DFT results

Pd adatom on a Fe2P-type Pd2Si(10-10) surface terminated by both Pd and Si atoms, ideal cut, lowest-energy termination; DFT (r2SCAN) (remark: not checked against measurements; a lower path may exist; the crystal distorts easily, so it may depend on the cell); ν_imag at the saddle point (magnitude), across [001] 1.9 THz